Formula	Space group	System	Theory	Remark	Result	experiment
TaNbN2	P3m1	-	PBE	-	near-Fermi-level density of states (DOS, window half-width ≈ 0.2 eV) 0.249 states/eV per atom	-
CsCl-type ruthenium monosilicide	Pm-3m, no. 221	under 3 GPa	PW91	doubtful	near-Fermi-level density of states (DOS, window half-width ≈ 0.2 eV) 0.115 states/eV per atom	-
hafnium tungsten titanium silicide HfW2TiSi4	Pm, no. 6	under biaxial strain of +1% in the (001) plane	LDA	-	near-Fermi-level density of states (DOS, window half-width ≈ 0.2 eV) 0.325 states/eV per atom	-
Ni3NCl3	Pm-3m	-	PW91+U	-	near-Fermi-level density of states (DOS, window half-width ≈ 0.2 eV) 0.646 states/eV per atom	-
C15 LaNi2	-	(001)-plane biaxial strain: -4.5%, cell clamped out of plane	PBEsol	-	near-Fermi-level density of states (DOS, window half-width ≈ 0.2 eV) 0.604 states/eV per atom; elastic strain energy 58.02 meV atom⁻¹; mean in-plane stress σ∥ (positive = tensile) -14.64 GPa	-
silicon carbide (SiC)	Cm, no. 8	-	PBEsol	-	near-Fermi-level density of states (DOS, window half-width ≈ 0.2 eV) 0.109 states/eV per atom	-
vanadium tungsten germanide V2WGe6	C222, no. 21	-	r²SCAN	-	near-Fermi-level density of states (DOS, window half-width ≈ 0.2 eV) 0.462 states/eV per atom	-
AlPNAs	P-6m2, no. 187	same cell size and shape as AlBNAs	PBE+D3(BJ)	-	near-Fermi-level density of states (DOS, window half-width ≈ 0.2 eV) 0.211 states/eV per atom; average Fermi velocity 12.27 10⁵ m/s	-
NbAsI	P3m1, no. 156	-	r²SCAN	-	near-Fermi-level density of states (DOS, window half-width ≈ 0.2 eV) 0.731 states/eV per atom; average Fermi velocity 3.788 10⁵ m/s	-
Pt-Co-Fe compound PtCoFe6	R-3m, no. 166	-	PBEsol	-	near-Fermi-level density of states (DOS, window half-width ≈ 0.2 eV) 0.660 states/eV per atom; degree of spin polarisation around EF -37.15 %; maximum spin magnetic moment on a single atom 2.737 μ_B	-
BaPbGe2O6	P4/mmm, no. 123	-	PBE	doubtful	near-Fermi-level density of states (DOS, window half-width ≈ 0.2 eV) 0.025 states/eV per atom	-
Be-Pd compound Be5Pd	F-43m, no. 216	-	r²SCAN	-	near-Fermi-level density of states (DOS, window half-width ≈ 0.2 eV) 0.142 states/eV per atom	-
L12 Pt3Fe	-	-	SCAN	not the ground state	near-Fermi-level density of states (DOS, window half-width ≈ 0.2 eV) 0.797 states/eV per atom; average Fermi velocity 4.180 10⁵ m/s; degree of spin polarisation around EF -15.90 %; maximum spin magnetic moment on a single atom 3.573 μ_B	ordered moment 3.3 μB (Cu3Au type, for Fe, atomically ordered, neutron diffraction)
Zr3O	P6322	-1.5% uniaxial strain along [11-20], other dimensions held	PBEsol	-	near-Fermi-level density of states (DOS, window half-width ≈ 0.2 eV) 0.693 states/eV per atom; elastic strain energy 2.867 meV atom⁻¹; σ_uniaxial (tensile > 0) -3.301 GPa	-
scandium niobium hydride ScNbH2	Pmmm, no. 47	[100] axis strained by +2.4%, remaining dimensions unchanged	PBE	-	near-Fermi-level density of states (DOS, window half-width ≈ 0.2 eV) 0.484 states/eV per atom; elastic strain energy 4.497 meV atom⁻¹; σ_uniaxial (tensile > 0) 5.221 GPa	-
tantalum niobium selenide TaNbSe3	P21/m, no. 11	uniaxial [010] strain of +3%	rSCAN	-	near-Fermi-level density of states (DOS, window half-width ≈ 0.2 eV) 0.382 states/eV per atom	-
titanium iridium cobalt silicide TiIrCo2Si4	Pm, no. 6	under 8 GPa	PBEsol	-	near-Fermi-level density of states (DOS, window half-width ≈ 0.2 eV) 0.678 states/eV per atom	-
Au-Cu-In compound AuCu4In3	P-6m2, no. 187	same cell size and shape as AuPd4In3	PBEsol	-	near-Fermi-level density of states (DOS, window half-width ≈ 0.2 eV) 0.357 states/eV per atom	-
GeSi4C4Sn	P3m1, no. 156	under 6 GPa	GFN1-xTB (tight binding)	-	near-Fermi-level density of states (DOS, window half-width ≈ 0.2 eV) 0.221 states/eV per atom	-
TiPbS2Se2	P3m1, no. 156	-	LDA	-	near-Fermi-level density of states (DOS, window half-width ≈ 0.2 eV) 0.320 states/eV per atom	-
Zr2CSi	Pmmn, no. 59	under 4.5 GPa	vdW-DF-cx	-	near-Fermi-level density of states (DOS, window half-width ≈ 0.2 eV) 0.260 states/eV per atom	-
Cu2SiP2	Pmmm, no. 47	-	PBE	-	near-Fermi-level density of states (DOS, window half-width ≈ 0.2 eV) 0.430 states/eV per atom	-
Ru-Ni compound Ru2Ni	P4/nmm, no. 129	under biaxial strain of -2% in the (100) plane	vdW-DF	-	near-Fermi-level density of states (DOS, window half-width ≈ 0.2 eV) 1.269 states/eV per atom	-
strontium zirconium ruthenium oxide Sr2ZrRuO6	I4/m, no. 87	under biaxial strain of +4.5% in the (001) plane	TPSS	-	near-Fermi-level density of states (DOS, window half-width ≈ 0.2 eV) 0.254 states/eV per atom; degree of spin polarisation around EF -99.49 %; maximum spin magnetic moment on a single atom 1.417 μ_B	-